Simulation summary

1. MFM capacitor at V = 0 (film: Pca21 Hf0.5Zr0.5O2 (001), both electrodes: Mo (110)), 8 cation planes thick, ordered alloy, bcc Mo strained to fit the film, abrupt single-domain model, polarization counted from cubic fluorite, with Mo in place of all the outermost cations and 1 O added for each outermost cation at its top interface, polarized away from the top interface: r2SCAN+rVV10 (remark: not checked against measurements; sensitive to spin; the film became distorted at an interface) out-of-plane electric field in the film (negative if it opposes the polarization) -7.3 MV/cm
2. a shorted capacitor of polar (Pca21) Hf0.5Zr0.5O2 (111) between Pt(111) electrodes, 6 cation planes thick, ordered alloy, fcc Pt strained to fit the film, abrupt single-domain model, polarization counted from cubic fluorite, with 1/2 O added and 1/2 H added for each outermost cation at its top interface, polarized toward the top interface: LDA on r2SCAN+rVV10 geometries (remark: not checked against measurements; an electrode reconstructed) out-of-plane electric field in the film (negative if it opposes the polarization) 1.7 MV/cm
3. a shorted capacitor of wurtzite Al0.67Sc0.33N (0001) between Mo(110) electrodes, 8 cation planes thick, ordered alloy with zigzag chains of the rarer cation, bcc Mo strained to fit the film, abrupt single-domain model, with Pt in place of the metal of the electrode's first plane at its top interface, polarized away from the top interface: LDA on r2SCAN+rVV10 geometries (remark: not checked against measurements; an electrode reconstructed) out-of-plane electric field in the film (negative if it opposes the polarization) -2.9 MV/cm
4. MFM capacitor at V = 0 (film: Pca21 Hf0.5Zr0.5O2 (001), both electrodes: W (110)), 8 cation planes thick, ordered alloy, bcc W strained to fit the film, abrupt single-domain model, polarization counted from cubic fluorite, with 1/2 O removed and 1/2 N added for each outermost cation at its top interface, polarized toward the top interface: RPBE on r2SCAN+rVV10 geometries (remark: not checked against measurements) out-of-plane electric field in the film (negative if it opposes the polarization) -1.1 MV/cm
5. polar Pca2_1 Hf0.5Zr0.5O2(001) slab between the Ti faces of two TiN(111) electrodes shorted together, 8 cation planes thick, ordered alloy, rock-salt TiN strained to fit the film, abrupt single-domain model, polarization counted from cubic fluorite, with W in place of the metal of the electrode's first plane at its top interface, polarized toward the top interface: RPBE on r2SCAN+rVV10 geometries (remark: not checked against measurements) out-of-plane electric field in the film (negative if it opposes the polarization) 3.4 MV/cm